Simulation summary

Crystal	Space group	Case	Functional	Result
TaAlO<sub>4</sub>	P-6m2	-	PBE+D3(BJ)	heat of formation -2.0 eV atom⁻¹
InIr	Pm-3m	+1% biaxial strain in the (001) plane	DFT (PBE)	lowest zone-center optical phonon frequency (negative if imaginary) 147.9 cm^-1
Sn<sub>2</sub>Au<sub>3</sub>Pd<sub>3</sub>	Pmm2	-1.6% biaxial strain in the (001) plane	DFT (r2SCAN)	distance from Pd to its farthest first-shell neighbor 3.052 angstrom; (001) out-of-plane strain 2.833 %
LiPtInPb	F-43m	-	PET-OMat-S (machine-learned potential)	Hill shear modulus 10.52 GPa; VRH Young's modulus 29.86 GPa; stiffness matrix element C11 70.81 GPa; stiffness matrix element C12 57.80 GPa; stiffness matrix element C44 14.51 GPa; Poisson's ratio (Hill) 0.420
Co<sub>6</sub>Fe<sub>3</sub>GeSi<sub>2</sub>	P-3m1	-	MACE-MPA-0 (machine-learned potential)	bulk elastic modulus 228 GPa
MgHgI4	P-4m2	-	HSE06@PBE	calculated energy gap 2.7 eV
Ga<sub>2</sub>AlAg<sub>3</sub>S<sub>3</sub>Se<sub>3</sub>	Cm	-	r²SCAN+D3(BJ)	heat of formation -0.3 eV atom⁻¹
body-centered cubic W	-	-4.5% biaxial strain in the (001) plane, other dimensions held	DFT (PBE)	average DOS within approximately ±0.2 eV of the Fermi level 0.464 states/eV per atom; mean magnitude of the group velocity on the Fermi surface 8.811 10⁵ m/s; strain energy per atom 164.6 meV atom⁻¹; average in-plane stress (σ<sub>xx</sub> + σ<sub>yy</sub>)/2 (tensile > 0) -40.55 GPa